Computed values

According to r2SCAN, rhombohedral ordered Ba0.25Sr0.75Pt2 (R3m, No. 160) has a n(Ba 5p) per atom summed over filled states of 5.9, a band center ε_5p − E_F of occupied Ba states of -13.56 eV, a n(Pt 5d) per atom summed over filled states of 9.2 and a band center ε_5d − E_F of occupied Pt states of -3.17 eV. At the r2SCAN level, Cu15Nb2V3Se20 (P-42m) shows a n(Se 4p) per atom summed over filled states of 4.6 and a Se 4p-band center vs. VBM (occupied states) of -3.43 eV. At the r2SCAN+U level, triclinic Y2ZnCrO6 (P-1, No. 2) shows a n(O 2p) per atom summed over filled states of 5.0 and an O 2p-band center vs. VBM (occupied states) of -2.93 eV. According to r2SCAN+rVV10, tetragonal AgIn3Te4 (P-4m2, No. 115) has a n(Ag 4d) per atom summed over filled states of 9.9, an Ag 4d-band center vs. VBM (occupied states) of -4.00 eV, a n(In 5s) per atom summed over filled states of 1.4, an In 5s-band center vs. VBM (occupied states) of -5.01 eV, a n(In 5p) per atom summed over filled states of 1.5 and a n(Te 5s) per atom summed over filled states of 1.7.